Relaxed structures from a DFT study of interstitial H in amorphous In-Hf oxide (In:Hf = 5:1)

They can include metastable forms and reference structures, such as a clean host or a free molecule. Learned potentials proposed many of the starting structures, and made any amorphous part.

A periodic cell (HHf10In50O95, charge +1), relaxed in HSE06:
156
Lattice="12.5342 0 0 0 12.5342 0 0 0 12.5342" pbc="T T T"
In 11.567 9.267 0.18
O 12.326 11.25 0.213
In 2.308 11.284 0.163
O 9.142 0.14 0.327
O 11.729 4.94 0.277
O 10.453 7.408 0.293
In 8.066 7.7 0.271
O 3.485 9.302 0.375
Hf 5.291 10.001 0.452
In 8.276 10.881 0.502
In 1.553 5.002 0.609
In 5.46 0.698 0.804
O 0.762 8.335 0.761
O 8.245 5.773 1.047
O 1.343 0.55 1.07
O 4.119 11.677 1.188
O 4.171 2.3 1.314
O 5.921 8.164 1.378
O 10.279 2.995 1.508
O 8.565 9.215 1.692
In 4.226 6.949 1.84
In 8.849 1.49 1.911
O 7.028 0.396 2.044
O 0.974 3.334 2.02
O 3.268 4.985 2.008
In 11.164 5.987 1.98
In 5.221 3.911 2.115
Hf 12.486 11.829 2.203
O 10.898 0.447 2.332
O 0.799 6.171 2.335
O 11.645 9.949 2.425
In 2.405 1.737 2.472
O 1.687 10.532 2.479
In 11.825 2.294 2.692
O 7.346 3.422 2.655
Hf 0.907 8.52 2.747
O 5.669 10.457 2.791
O 5.765 5.809 2.895
Hf 8.046 5.334 2.962
O 2.945 8.086 3.003
In 3.612 11.006 3.24
O 11.428 7.602 3.256
In 6.717 8.712 3.335
O 9.999 4.96 3.418
In 9.901 9.13 3.373
O 0.706 0.7 3.579
In 1.823 4.831 3.596
O 3.568 0.51 3.762
O 8.255 7.333 3.763
In 6.952 12.004 3.915
O 8.488 1.099 3.991
O 8.225 10.259 4.128
O 2.431 2.956 4.34
O 5.091 3.442 4.37
O 11.502 2.326 4.777
In 7.186 2.794 4.784
O 1.028 8.321 4.846
O 5.423 7.859 4.909
O 6.005 1.067 5.019
O 7.319 5.053 4.989
In 5.201 5.526 5.035
O 3.056 5.866 5.13
In 3.136 8.099 5.135
Hf 3.975 1.897 5.21
O 3.666 10.221 5.205
O 0.283 5.078 5.265
In 11.913 7.13 5.281
O 11.025 11.918 5.286
In 10.734 4.161 5.441
O 10.382 9.068 5.399
Hf 0.13 0.548 5.518
In 9.789 1.033 5.548
O 0.842 11.171 5.656
O 8.994 2.989 5.931
O 10.197 6.141 5.931
In 8.188 6.716 5.888
O 6.554 11.064 5.933
H 4.779 12.061 5.916
In 8.707 10.241 6.237
O 1.915 0.891 6.461
In 11.896 9.992 6.512
O 4.354 0.11 6.569
In 1.966 4.583 6.556
In 5.642 9.29 6.563
In 2.595 11.278 6.691
O 3.551 3.105 6.89
O 7.619 8.438 6.87
O 8.601 12.403 6.91
In 6.524 0.374 7.122
O 5.238 5.437 7.147
O 6.674 2.534 7.196
O 3.771 8.441 7.206
O 11.439 1.048 7.294
O 11.884 7.81 7.285
O 10.626 4.113 7.689
O 8.317 5.821 7.912
O 10.202 10.331 7.865
In 8.501 3.544 8.001
O 1.045 3.46 8.131
O 2.035 5.967 8.131
In 10.506 6.203 8.066
O 0.854 9.948 8.085
In 2.324 1.81 8.248
In 5.258 3.631 8.301
In 3.997 6.614 8.322
O 5.732 10.137 8.508
In 9.96 12.457 8.528
In 11.659 2.589 8.728
O 3.01 11.539 8.742
In 0.773 7.891 8.785
O 6.299 0.149 9.221
O 9.514 1.938 9.178
In 7.577 7.393 9.156
O 12.162 6.096 9.338
In 3.861 9.607 9.313
O 4.002 2.146 9.403
O 0.837 1.001 9.545
O 5.451 7.533 9.514
O 8.188 9.386 9.487
In 0.947 11.395 9.609
O 7.126 3.539 9.7
O 9.802 7.422 9.697
O 2.668 7.967 9.729
Hf 10.195 9.478 9.79
In 1.275 4.78 9.851
O 4.285 4.843 9.861
O 11.345 11.463 9.885
In 4.396 0.174 10.14
Hf 6.856 10.738 10.153
O 8.566 12.022 10.177
In 7.671 1.494 10.48
O 12.166 3.534 10.527
O 11.905 8.502 10.587
O 4.796 10.626 10.891
O 9.836 4.956 11.02
O 1.774 10.183 11.036
O 7.293 6.537 11.142
In 5.182 6.253 11.193
Hf 11.284 6.383 11.186
O 2.827 0.417 11.436
In 4.295 3.191 11.388
O 5.664 1.588 11.467
O 0.994 6.198 11.467
In 1.149 1.663 11.607
O 2.208 3.542 11.599
In 7.753 4.544 11.641
O 9.883 10.091 11.744
In 10.756 12.235 11.738
In 2.152 8.113 11.773
O 7.037 9.343 11.868
O 11.639 1.536 11.964
O 8.632 2.683 11.986
Hf 10.65 3.32 12.043
O 6.506 11.652 12.246
O 5.677 4.464 12.43
O 3.588 6.636 12.398

A periodic cell (HHf10In50O95, charge +1), relaxed in r2SCAN:
156
Lattice="12.5342 0 0 0 12.5342 0 0 0 12.5342" pbc="T T T"
In 8.231 7.739 0.137
In 2.265 11.296 0.117
O 9.026 0.226 0.166
O 11.752 4.944 0.243
In 11.526 9.279 0.164
Hf 5.177 9.954 0.206
O 12.303 11.26 0.18
O 10.425 7.397 0.283
O 3.31 9.38 0.354
In 1.554 4.992 0.594
In 8.178 10.962 0.589
In 5.485 0.646 0.84
O 0.709 8.321 0.752
O 8.25 5.818 1.03
O 1.364 0.519 1.067
O 4.238 11.544 1.27
O 4.205 2.244 1.37
O 10.296 3.043 1.472
O 5.716 8.421 1.521
O 8.467 9.214 1.695
In 8.808 1.544 1.829
In 4.189 6.986 1.879
O 7.125 0.049 1.988
O 0.969 3.336 1.991
O 3.274 4.998 1.99
In 11.141 5.94 1.962
In 5.219 3.92 2.11
O 10.812 0.454 2.25
Hf 12.409 11.831 2.172
O 0.792 6.184 2.32
O 11.564 9.946 2.379
In 2.39 1.758 2.498
O 1.568 10.522 2.492
O 7.352 3.368 2.578
In 11.805 2.294 2.659
Hf 0.845 8.493 2.733
Hf 8.049 5.303 2.922
O 5.785 5.849 2.861
O 2.872 8.116 3.037
O 11.403 7.575 3.224
In 3.433 11.047 3.224
In 6.757 8.669 3.33
O 9.986 4.918 3.406
In 9.878 9.094 3.368
O 0.665 0.693 3.53
O 5.555 10.519 3.496
In 1.815 4.856 3.586
O 3.501 0.51 3.83
O 8.293 7.296 3.765
O 8.488 1.155 3.935
In 7.064 12.042 4.031
O 8.245 10.23 4.147
O 2.429 3.013 4.339
O 5.101 3.461 4.358
H 5.277 10.393 4.431
O 11.505 2.308 4.743
In 7.177 2.796 4.843
O 7.311 5.007 4.934
O 5.441 7.852 4.915
O 0.926 8.429 4.88
O 5.983 1.042 5.002
In 5.183 5.543 5.028
O 3.04 5.926 5.118
O 0.261 5.089 5.233
In 3.054 8.141 5.177
O 3.648 10.236 5.192
O 11.083 11.87 5.191
Hf 3.978 1.917 5.265
In 11.847 7.128 5.274
In 10.747 4.128 5.441
O 10.42 9.033 5.393
Hf 0.153 0.567 5.501
In 9.812 0.997 5.498
O 0.967 11.279 5.842
O 9.026 2.954 5.933
O 10.166 6.083 5.919
In 8.162 6.624 5.901
O 6.603 10.977 6.022
O 1.94 1.12 6.297
In 8.731 10.194 6.273
In 1.934 4.58 6.522
In 11.989 9.966 6.453
In 5.696 9.173 6.636
In 2.884 11.589 6.57
O 4.305 0.601 6.916
O 3.603 3.281 6.884
O 7.664 8.346 6.922
O 8.584 12.429 6.856
In 6.402 0.323 7.111
O 5.363 5.515 7.141
O 6.714 2.54 7.17
O 3.758 8.421 7.209
O 11.455 1.011 7.254
O 11.836 7.718 7.291
O 10.687 4.049 7.691
O 10.227 10.321 7.833
O 8.342 5.726 7.927
In 8.548 3.469 8.027
O 1.106 3.434 8.133
O 2.019 5.981 8.088
In 10.51 6.14 8.071
O 0.754 9.826 8.136
In 2.481 1.817 8.172
In 5.319 3.663 8.288
In 4.004 6.581 8.321
O 5.69 10.138 8.491
In 9.945 12.445 8.482
In 11.751 2.53 8.726
In 0.771 7.81 8.75
O 2.98 11.561 8.688
In 7.594 7.347 9.117
In 3.743 9.611 9.204
O 6.318 0.12 9.256
O 9.583 1.91 9.253
O 12.176 6.027 9.348
O 4.069 2.198 9.45
O 8.2 9.365 9.43
O 0.917 1.006 9.487
O 5.478 7.536 9.481
In 0.91 11.391 9.494
O 7.138 3.498 9.722
O 9.809 7.408 9.702
O 2.673 7.914 9.721
In 1.354 4.753 9.843
O 4.263 4.88 9.844
Hf 10.2 9.475 9.765
O 11.334 11.456 9.864
In 4.403 0.177 10.095
Hf 6.857 10.692 10.102
O 8.583 11.952 10.117
In 7.707 1.429 10.547
O 12.26 3.475 10.55
O 11.89 8.475 10.619
O 4.723 10.561 10.799
O 1.754 10.211 10.946
O 9.869 4.933 10.971
O 7.324 6.523 11.115
In 5.195 6.282 11.183
Hf 11.309 6.379 11.163
In 4.339 3.176 11.394
O 2.923 0.454 11.494
O 5.731 1.586 11.535
O 1.026 6.195 11.45
In 1.166 1.666 11.567
O 2.256 3.542 11.618
In 7.76 4.538 11.629
In 2.087 8.127 11.73
O 9.808 10.067 11.75
In 10.704 12.226 11.696
O 6.978 9.263 11.807
O 11.648 1.503 11.973
O 8.643 2.701 12.031
Hf 10.682 3.309 12.005
O 6.44 11.607 12.146
O 5.675 4.487 12.435
O 3.633 6.743 12.405

A periodic cell (HHf10In50O95, charge +1), relaxed in HSE06:
156
Lattice="12.5342 0 0 0 12.5342 0 0 0 12.5342" pbc="T T T"
In 2.274 11.335 0.03
In 8.229 7.727 0.146
O 9.093 0.158 0.208
In 11.53 9.255 0.189
Hf 5.15 9.947 0.213
O 12.348 11.219 0.184
O 11.74 4.928 0.255
O 10.42 7.379 0.3
O 3.24 9.469 0.375
In 1.494 4.933 0.61
In 8.193 10.924 0.569
In 5.52 0.647 0.83
O 0.718 8.296 0.767
O 8.208 5.823 1.034
O 1.414 0.443 1.096
O 4.262 11.564 1.264
O 4.242 2.232 1.387
O 10.293 2.987 1.476
O 5.673 8.503 1.607
O 8.477 9.204 1.691
In 8.879 1.451 1.859
O 3.26 5.016 1.924
In 4.204 6.989 1.877
O 7.145 0.068 1.986
O 0.973 3.275 1.95
In 11.142 5.948 1.976
In 5.214 3.924 2.107
Hf 12.459 11.799 2.182
O 10.862 0.429 2.263
O 0.76 6.121 2.337
O 11.54 9.935 2.357
In 2.412 1.736 2.476
O 7.327 3.405 2.616
O 1.541 10.483 2.635
In 11.827 2.266 2.66
Hf 0.852 8.485 2.755
Hf 8.026 5.323 2.929
O 5.754 5.851 2.864
O 2.857 8.048 3.041
O 11.407 7.578 3.244
In 3.439 11.067 3.197
O 9.971 4.933 3.383
In 6.744 8.708 3.376
In 9.875 9.096 3.377
O 0.673 0.681 3.545
O 5.55 10.565 3.545
In 1.855 4.863 3.583
O 3.509 0.508 3.829
O 8.274 7.323 3.776
O 8.503 1.144 3.941
In 7.066 12.056 4.026
O 8.239 10.241 4.151
O 2.463 3.011 4.26
O 5.108 3.48 4.368
H 5.25 10.447 4.471
O 11.494 2.316 4.734
In 7.178 2.814 4.818
O 7.304 5.042 4.947
O 5.432 7.87 4.94
O 0.941 8.403 4.894
O 6.003 1.058 4.995
In 5.183 5.553 5.037
O 3.042 5.924 5.119
Hf 3.977 1.936 5.243
O 0.278 5.079 5.241
In 3.067 8.154 5.173
O 3.614 10.249 5.167
O 11.072 11.885 5.204
In 11.87 7.116 5.28
In 10.741 4.132 5.42
O 10.412 9.049 5.403
Hf 0.138 0.569 5.508
In 9.805 1.007 5.517
O 9.014 2.969 5.914
O 10.181 6.081 5.904
In 8.19 6.641 5.897
O 0.936 11.3 5.948
O 6.599 10.968 6.057
O 1.941 1.142 6.265
In 8.715 10.205 6.277
In 1.927 4.623 6.545
In 11.953 9.976 6.471
In 2.894 11.62 6.526
In 5.701 9.162 6.676
O 4.305 0.616 6.885
O 3.569 3.294 6.859
O 7.672 8.349 6.92
O 8.576 12.441 6.856
In 6.396 0.34 7.092
O 5.318 5.504 7.137
O 6.705 2.555 7.17
O 3.75 8.429 7.208
O 11.431 1.027 7.251
O 11.852 7.668 7.293
O 10.678 4.055 7.671
O 10.196 10.333 7.842
O 8.362 5.736 7.917
In 8.536 3.482 8.002
In 2.462 1.838 8.135
O 1.097 3.454 8.14
O 2.031 5.983 8.126
In 10.527 6.13 8.066
O 0.637 9.797 8.184
In 5.3 3.669 8.264
In 4.008 6.602 8.326
O 5.668 10.089 8.535
In 9.914 12.449 8.496
O 2.963 11.561 8.639
In 11.733 2.546 8.697
In 0.764 7.797 8.771
In 7.627 7.347 9.121
O 6.285 0.104 9.223
O 9.564 1.921 9.208
In 3.7 9.646 9.223
O 0.91 1.002 9.435
O 4.051 2.201 9.413
O 12.181 6.015 9.375
O 5.529 7.476 9.447
In 0.89 11.402 9.448
O 8.211 9.365 9.468
O 7.139 3.497 9.708
O 9.831 7.401 9.686
O 2.67 7.93 9.73
O 4.286 4.867 9.844
Hf 10.216 9.466 9.77
In 1.347 4.75 9.857
O 11.313 11.475 9.87
In 4.383 0.19 10.058
Hf 6.841 10.69 10.116
O 8.535 11.988 10.121
In 7.683 1.451 10.489
O 12.256 3.438 10.542
O 11.889 8.454 10.652
O 4.703 10.6 10.807
O 1.78 10.23 10.873
O 9.88 4.922 10.997
O 7.367 6.505 11.109
In 5.248 6.26 11.152
Hf 11.309 6.373 11.182
O 2.891 0.493 11.439
In 4.348 3.175 11.36
O 5.709 1.56 11.506
In 1.155 1.696 11.489
O 1.066 6.176 11.479
O 2.263 3.539 11.595
In 7.774 4.519 11.627
O 9.829 10.053 11.747
In 10.759 12.203 11.731
In 2.107 8.135 11.75
O 6.944 9.226 11.82
O 11.685 1.488 11.992
O 8.653 2.672 11.986
Hf 10.677 3.282 12.016
O 6.452 11.57 12.169
O 5.683 4.465 12.41
O 3.797 6.931 12.376

A periodic cell (HHf10In50O95, charge +1), relaxed in r2SCAN:
156
Lattice="12.5342 0 0 0 12.5342 0 0 0 12.5342" pbc="T T T"
In 2.284 11.299 0.104
In 8.122 7.717 0.236
In 11.497 9.263 0.214
O 12.374 11.218 0.179
O 9.107 0.225 0.276
O 11.727 4.94 0.252
O 10.396 7.394 0.306
O 3.439 9.309 0.365
Hf 5.267 9.972 0.444
In 1.589 5.005 0.595
In 8.233 10.996 0.701
In 5.482 0.678 0.82
O 0.723 8.35 0.769
O 8.247 5.77 1.035
O 1.351 0.538 1.057
O 4.104 11.672 1.17
O 4.197 2.267 1.326
O 5.874 8.12 1.326
O 10.308 3.02 1.495
O 8.524 9.223 1.732
In 8.82 1.556 1.907
In 4.202 6.926 1.877
O 7.099 0.205 2.011
O 0.989 3.325 1.983
O 3.283 4.964 2.028
In 11.152 5.948 1.976
In 5.228 3.893 2.124
Hf 12.484 11.817 2.187
O 10.88 0.424 2.299
O 0.799 6.177 2.321
O 11.59 9.951 2.404
In 2.421 1.71 2.486
O 1.647 10.511 2.535
O 7.382 3.355 2.612
In 11.844 2.27 2.66
O 5.668 10.405 2.74
Hf 0.874 8.511 2.751
Hf 8.05 5.306 2.946
O 5.798 5.793 2.882
O 2.901 8.088 3.023
O 11.406 7.588 3.238
In 3.612 10.972 3.207
In 6.721 8.65 3.277
O 9.994 4.922 3.415
In 9.879 9.115 3.411
O 0.714 0.663 3.563
In 1.8 4.813 3.584
O 3.554 0.459 3.823
O 8.268 7.298 3.763
O 8.477 1.067 3.978
In 6.921 11.952 3.962
O 8.189 10.22 4.18
O 2.444 2.964 4.306
O 5.109 3.437 4.362
O 11.517 2.286 4.748
In 7.2 2.775 4.805
O 5.401 7.801 4.831
O 0.933 8.407 4.881
O 5.982 1.036 4.972
O 7.321 5.002 4.963
In 5.181 5.509 5.033
O 3.03 5.891 5.117
O 0.254 5.075 5.235
In 3.035 8.098 5.168
O 3.756 10.194 5.179
O 11.107 11.827 5.24
Hf 3.974 1.897 5.253
In 11.841 7.118 5.276
In 10.74 4.12 5.431
O 10.372 9.028 5.435
Hf 0.17 0.544 5.516
In 9.823 0.959 5.503
O 9.033 2.931 5.926
O 10.144 6.086 5.919
In 8.138 6.659 5.908
O 0.983 11.25 5.895
O 6.542 11.023 6.022
O 1.961 1.101 6.292
In 8.67 10.206 6.303
In 5.579 9.216 6.428
In 1.931 4.601 6.54
In 11.945 9.98 6.489
In 2.919 11.562 6.539
O 4.325 0.59 6.914
O 3.597 3.285 6.87
O 7.546 8.38 6.916
O 8.581 12.424 6.892
In 6.454 0.439 7.048
O 6.708 2.595 7.149
O 5.348 5.551 7.151
O 3.74 8.425 7.199
O 11.444 1.007 7.255
O 11.843 7.715 7.283
O 10.672 4.069 7.687
O 8.315 5.772 7.936
O 10.18 10.324 7.87
In 8.547 3.504 8.004
O 1.093 3.442 8.128
O 2.019 5.985 8.114
In 10.489 6.162 8.069
In 2.478 1.827 8.161
O 0.66 9.827 8.208
H 5.496 11.041 8.217
In 5.304 3.701 8.278
In 4.005 6.627 8.343
O 5.647 10.118 8.466
In 9.943 12.453 8.516
In 11.735 2.538 8.71
O 3.023 11.508 8.669
In 0.75 7.808 8.774
In 7.558 7.404 9.122
O 6.271 0.025 9.179
O 9.563 1.93 9.226
O 0.903 1.01 9.449
O 4.067 2.229 9.435
O 12.142 6.038 9.358
In 3.694 9.611 9.411
O 5.429 7.652 9.547
O 8.171 9.419 9.478
In 0.931 11.41 9.508
O 7.139 3.51 9.707
O 9.785 7.436 9.689
In 1.312 4.765 9.847
O 4.321 4.926 9.85
O 2.649 7.873 9.758
Hf 10.208 9.476 9.796
O 11.335 11.479 9.884
In 4.404 0.215 10.118
O 8.555 12.047 10.205
Hf 6.916 10.746 10.28
In 7.708 1.497 10.528
O 12.244 3.461 10.547
O 11.875 8.478 10.653
O 1.871 10.185 10.915
O 4.812 10.62 10.875
O 9.855 4.934 10.971
O 7.297 6.555 11.116
In 5.176 6.335 11.231
Hf 11.282 6.385 11.19
O 2.832 0.445 11.408
In 4.343 3.222 11.377
O 5.707 1.577 11.476
In 1.143 1.7 11.544
O 0.973 6.198 11.465
O 2.254 3.568 11.589
In 7.759 4.566 11.63
In 10.743 12.215 11.75
In 2.096 8.094 11.783
O 9.829 10.113 11.762
O 7.034 9.338 11.9
O 11.645 1.511 11.983
O 8.632 2.713 12.034
Hf 10.666 3.308 12.027
O 6.51 11.642 12.238
O 5.682 4.495 12.441
O 3.531 6.609 12.428

A periodic cell (HHf10In50O95, charge +1), relaxed in HSE06:
156
Lattice="12.5342 0 0 0 12.5342 0 0 0 12.5342" pbc="T T T"
In 2.321 11.317 0.069
In 11.507 9.251 0.227
O 12.396 11.194 0.189
O 9.142 0.195 0.284
O 11.727 4.937 0.269
O 10.398 7.389 0.325
In 8.113 7.716 0.259
O 3.418 9.359 0.364
Hf 5.266 9.98 0.462
In 1.547 4.962 0.607
In 8.262 10.966 0.651
In 5.5 0.682 0.803
O 0.735 8.332 0.771
O 8.22 5.779 1.043
O 1.39 0.486 1.074
O 4.121 11.685 1.172
O 4.223 2.254 1.342
O 5.866 8.153 1.375
O 10.311 2.982 1.505
O 8.543 9.231 1.729
In 8.859 1.506 1.921
In 4.212 6.913 1.863
O 7.105 0.242 2.004
O 0.987 3.285 1.967
O 3.268 4.964 1.984
In 11.154 5.959 1.989
In 5.225 3.888 2.124
Hf 12.522 11.794 2.194
O 10.915 0.404 2.291
O 0.78 6.135 2.333
O 11.593 9.94 2.4
In 2.433 1.695 2.473
O 7.37 3.376 2.635
O 1.651 10.487 2.603
In 11.855 2.244 2.666
Hf 0.886 8.503 2.758
O 5.669 10.434 2.765
O 5.771 5.781 2.881
Hf 8.034 5.316 2.955
O 2.903 8.043 3.01
In 3.618 10.99 3.211
O 11.41 7.592 3.254
In 6.717 8.677 3.3
O 9.985 4.937 3.401
In 9.884 9.121 3.418
O 0.712 0.651 3.579
In 1.823 4.808 3.582
O 3.553 0.459 3.823
O 8.254 7.316 3.767
In 6.931 11.964 3.943
O 8.491 1.063 3.979
O 8.191 10.233 4.177
O 2.468 2.957 4.254
O 5.119 3.444 4.371
O 11.501 2.292 4.745
In 7.198 2.78 4.79
O 5.4 7.816 4.832
O 0.959 8.373 4.871
O 5.996 1.037 4.961
O 7.316 5.029 4.971
In 5.182 5.512 5.034
O 3.033 5.879 5.11
In 3.054 8.094 5.146
Hf 3.971 1.907 5.239
O 0.267 5.064 5.243
O 3.731 10.201 5.175
In 11.866 7.108 5.273
O 11.089 11.845 5.259
In 10.731 4.125 5.419
O 10.365 9.049 5.442
Hf 0.151 0.547 5.527
In 9.809 0.971 5.521
O 9.018 2.945 5.915
O 10.159 6.09 5.908
In 8.161 6.673 5.904
O 6.539 11.009 6.027
O 0.949 11.261 5.981
O 1.95 1.11 6.28
In 8.65 10.215 6.299
In 5.573 9.21 6.442
In 11.899 9.999 6.515
In 2.914 11.58 6.515
In 1.927 4.634 6.558
O 4.313 0.594 6.882
O 3.565 3.289 6.854
O 7.55 8.384 6.903
O 8.566 12.435 6.893
In 6.434 0.43 7.027
O 5.312 5.529 7.14
O 6.697 2.588 7.156
O 3.736 8.398 7.169
O 11.424 1.024 7.264
O 11.867 7.679 7.271
O 10.656 4.079 7.675
O 8.328 5.787 7.927
O 10.143 10.344 7.877
In 8.533 3.514 7.989
In 2.455 1.845 8.137
O 1.08 3.456 8.133
O 2.033 5.981 8.149
In 10.502 6.162 8.062
In 5.287 3.695 8.253
In 4.014 6.638 8.338
O 0.524 9.811 8.274
H 5.531 11.013 8.265
O 5.612 10.073 8.478
In 9.907 12.465 8.528
O 2.988 11.501 8.639
In 11.715 2.557 8.694
In 0.747 7.799 8.78
In 7.583 7.408 9.128
O 6.206 12.492 9.124
O 9.553 1.942 9.203
O 0.912 1.007 9.436
O 4.05 2.225 9.405
O 12.144 6.044 9.374
In 3.661 9.651 9.432
O 5.466 7.595 9.522
O 8.178 9.424 9.509
In 0.905 11.419 9.49
O 7.152 3.513 9.701
O 9.8 7.443 9.664
O 4.345 4.904 9.839
O 2.644 7.906 9.756
Hf 10.222 9.479 9.799
In 1.295 4.761 9.857
O 11.304 11.516 9.896
In 4.39 0.225 10.088
O 8.488 12.091 10.194
Hf 6.899 10.748 10.287
In 7.716 1.533 10.521
O 12.229 3.452 10.534
O 11.865 8.467 10.687
O 1.87 10.216 10.893
O 4.806 10.631 10.882
O 9.865 4.942 11.005
O 7.321 6.556 11.125
In 5.209 6.307 11.199
Hf 11.288 6.391 11.207
In 4.353 3.222 11.342
O 2.845 0.47 11.397
O 5.705 1.562 11.445
In 1.157 1.706 11.507
O 0.997 6.18 11.482
O 2.26 3.56 11.575
In 7.775 4.571 11.637
In 2.119 8.091 11.796
O 9.851 10.119 11.761
In 10.798 12.219 11.79
O 7.03 9.332 11.918
O 11.689 1.517 12.002
O 8.648 2.719 12.018
Hf 10.675 3.304 12.042
O 6.517 11.625 12.255
O 5.691 4.472 12.417
O 3.612 6.676 12.401

A periodic cell (HHf10In50O95, charge -1), relaxed in r2SCAN:
156
Lattice="12.5342 0 0 0 12.5342 0 0 0 12.5342" pbc="T T T"
In 8.261 7.853 0.079
O 10.43 7.245 0.205
O 3.49 9.234 0.236
In 11.249 9.243 0.238
Hf 5.411 9.901 0.173
O 11.787 4.897 0.267
In 2.465 11.244 0.264
O 9.116 0.264 0.495
O 11.847 11.231 0.464
In 1.517 4.952 0.581
In 5.359 0.625 0.702
O 0.564 8.411 0.828
O 8.162 5.96 0.998
O 1.352 0.457 1.061
O 5.791 8.054 1.164
In 8.138 11.213 1.247
O 4.342 11.438 1.304
O 4.14 2.265 1.362
O 9.267 9.315 1.401
O 10.366 2.99 1.459
H 6.815 10.066 1.592
In 8.53 1.898 1.712
In 3.965 7.006 1.695
In 11.14 5.992 1.92
O 0.96 3.274 2.047
O 3.222 4.982 1.981
O 6.881 0.414 2.11
In 5.156 3.96 2.094
Hf 12.441 11.785 2.297
O 7.256 3.595 2.356
O 0.783 6.193 2.359
O 1.719 10.546 2.398
In 2.403 1.644 2.561
O 10.844 0.379 2.685
In 11.769 2.269 2.767
Hf 0.811 8.582 2.781
Hf 8.024 5.398 2.883
O 5.621 5.975 2.904
O 11.808 10.006 2.975
O 2.919 8.207 3.052
O 11.335 7.604 3.248
In 6.246 8.214 3.243
O 9.922 4.984 3.313
In 3.587 10.835 3.303
O 5.556 10.155 3.441
In 9.787 9.187 3.451
O 8.593 11.094 3.546
O 0.77 0.641 3.645
In 1.773 4.749 3.566
O 8.148 7.495 3.698
O 8.643 1.744 3.807
O 3.649 0.382 3.852
In 6.623 11.866 3.944
O 2.555 2.951 4.308
O 5.188 3.407 4.371
In 9.646 0.165 4.545
O 11.621 2.309 4.839
O 7.274 5.121 4.858
O 0.938 8.393 4.917
O 6.079 1.008 5.046
In 7.237 2.829 4.96
O 5.231 7.697 5.034
In 5.128 5.463 5.064
O 2.979 5.838 5.113
O 0.271 4.991 5.225
In 11.926 6.964 5.174
In 3.019 8.043 5.218
Hf 4.041 1.842 5.28
O 3.624 10.165 5.335
O 11.26 11.765 5.302
In 10.685 4.018 5.502
O 10.004 9.129 5.501
Hf 0.127 0.628 5.666
O 10.165 6.074 5.837
In 8.172 6.674 5.887
O 6.729 10.912 5.915
O 8.923 3.186 6.073
O 2.039 1.096 6.274
O 0.913 11.293 6.324
In 11.869 9.925 6.433
In 1.945 4.545 6.536
In 5.533 9.295 6.477
In 2.913 11.577 6.655
O 8.653 12.452 6.737
In 8.561 10.143 6.757
O 3.615 3.242 6.878
O 7.425 8.28 6.928
O 4.384 0.526 6.96
In 6.523 0.327 7.105
O 11.89 7.727 7.117
O 6.669 2.524 7.215
O 5.356 5.446 7.169
O 3.714 8.387 7.267
O 11.697 1.083 7.436
O 10.753 4.143 7.698
O 10.325 10.511 7.801
O 8.351 5.84 7.931
In 10.516 6.21 8.002
In 8.546 3.593 8.064
O 2.063 5.991 8.074
In 2.49 1.823 8.181
O 1.149 3.449 8.177
In 5.306 3.634 8.332
In 4.047 6.558 8.327
In 10.024 0.079 8.37
O 5.822 10.201 8.42
O 0.124 9.715 8.546
In 0.818 7.758 8.671
In 11.739 2.657 8.791
O 2.981 11.373 8.774
In 7.617 7.538 9.118
O 8.375 9.586 9.117
O 6.368 0.16 9.249
O 9.597 2.057 9.239
O 12.215 6.054 9.25
In 4.026 9.488 9.273
O 4.083 2.181 9.469
O 5.398 7.625 9.532
In 0.917 11.389 9.537
O 1.144 0.99 9.611
O 9.879 7.485 9.613
Hf 10.576 9.488 9.633
O 7.132 3.582 9.732
O 2.601 8.043 9.753
In 1.426 4.767 9.866
O 4.22 4.905 9.861
O 11.368 11.662 9.855
In 4.414 0.126 10.037
Hf 7.07 10.8 10.146
O 8.678 12.206 10.168
In 7.68 1.553 10.498
O 12.228 3.631 10.559
O 12.009 8.35 10.761
O 4.869 10.64 10.806
O 9.845 4.903 10.991
O 7.311 6.564 11.031
Hf 11.365 6.31 11.117
In 5.162 6.351 11.244
O 1.534 10.363 11.22
In 4.317 3.184 11.423
O 0.981 6.167 11.442
O 9.855 10.028 11.397
O 5.792 1.694 11.529
O 6.998 9.178 11.536
O 2.226 3.489 11.626
O 3.181 0.47 11.673
In 1.246 1.536 11.672
In 7.765 4.625 11.653
In 1.887 8.23 11.722
In 10.509 12.211 11.663
O 11.657 1.478 11.863
Hf 10.714 3.28 12.011
O 8.601 2.741 12.092
O 6.644 11.641 12.137
O 3.395 6.592 12.293
O 5.635 4.555 12.428
